{"formula": "amorphous InGaZnO4", "case": "O atom (neighbours Ga at 1.83 Å (which has 4 O), Zn at 1.93 Å (3 O), Zn at 2.01 Å (4 O); 3.04 Å from the defect) at interstitial H (charge -1; as H on metal; nearest metals Zn at 1.7 Å, Zn at 1.7 Å, Ga at 2.8 Å, Zn at 3.4 Å and Ga at 3.5 Å)", "xc": "r²SCAN", "remark": "such values missed their lab check; a learned potential made the glass; usually not the lowest form at this charge; includes a lasting rearrangement of the glass", "quadrupole coupling C_Q of ¹⁷O [MHz]": 4.79, "field-gradient asymmetry η": 0.63}